Simulation summary

PBEsol on rescaled r2SCAN geometries predicts that P trapped at a vacancy of Ni in NiAl [Pm-3m] (P next to 8 Al and 6 Ni, including the vacancy's formation, P taken from P2 gas, removed Ni referred to the pure element) (remark: not checked against measurements) has a solution energy E$_{sol}$ excluding zero-point energy of 0.82 eV and a ΔE$_{sol}$ (with r2SCAN ZPE correction) of 0.84 eV.
r2SCAN on r2SCAN+rVV10 geometries gives one triplet O2 molecule in amorphous Si$_{44}$N$_{62}$H$_{26}$ (a model of SiN:H at 20 at.% H concentration) (lowest-energy interstitial site of one cell, centre 2.03 Å from the nearest pristine host atom, shortest contact with the host O···H 1.89 Å) (remark: not checked against measurements; the glass is a bond-switching model; the search can miss sites where the gas takes an electron or reacts) an insertion energy (from the gas phase, negative when bound) of 0.38 eV.
r²SCAN predicts that an extra Na atom in OSG (SiCOH) in which one quarter of the bridges are CH$_{2}$ (charge state q = 0, lowest-energy site per supercell, averaged over supercells) (remark: not checked against measurements; the glass is a bond-switching model; charge or spin leaves the guest in some cells) has an E$_{sol}$ (ref. bulk Na) of 0.82 eV and an insertion energy relative to an isolated Na atom of -0.26 eV.
optB86b-vdW on r2SCAN geometries gives Ru incorporated on the Cu sublattice in Al2 Cu1 [I4/mcm, tetragonal] (remark: not checked against measurements) a Ru impurity formation energy, referenced to bulk Ru and bulk Cu of -0.79 eV.
RPBE on r2SCAN geometries gives interstitial Ta in amorphous Ta$_{50}$C$_{25}$N$_{25}$ (starting positions at the largest voids, after relaxation, mean over sites) (remark: not checked against measurements; a learned potential made the glass; the glass settled further at some sites) an E$_{sol}$ (ref. bulk Ta) of -0.19 eV.
optB86b-vdW on r2SCAN geometries gives Ag incorporated on the Ta sublattice in C1 Ta2 [P-3m1, trigonal] (remark: not checked against measurements) an Ag impurity formation energy, referenced to bulk Ag and bulk Ta of 3.84 eV.
r²SCAN predicts that Zn incorporated on the C sublattice in C1 Ta1 [Fm-3m, cubic] (chemical potentials bounded by the elemental phases or spontaneous vacancy formation, competing compounds not considered) (remark: not checked against measurements) has a solution energy of Zn under Ta-rich conditions, relative to bulk Zn of 3.71 eV and a solution energy of Zn under C-rich conditions, relative to bulk Zn of 4.34 eV.
r2SCAN+rVV10 predicts that one Xe atom in hydrogenated amorphous silicon carbon nitride (SiCN:H) with 21 at.% H (model composition Si$_{46}$N$_{32}$C$_{26}$H$_{28}$) (lowest-energy interstitial site of one cell, centre 2.22 Å from the nearest pristine host atom, shortest contact with the host Xe···H 2.30 Å) (remark: not checked against measurements; the glass is a bond-switching model) has an insertion energy (from the gas phase, negative when bound) of 0.94 eV and a ZPE term in the dissolution energy of 0.02 eV.